{"formula": "second transition state in the aqueous cleavage of the Si-H bond of SiH3-H by HF2⁻", "case": "3 further explicit waters, etchant at 1 mol/L, associative path; at this point: Si-H breaks and H transfer", "xc": "ωB97M-V/SMD//B3LYP-D4", "Wiberg bond index (WBI) for the Si-H bond to the departing group": 0.39, "intrinsic atomic orbital partial charge on the central silicon atom [e]": 0.89, "IAO charge q(H) of the leaving atom [e]": -0.26}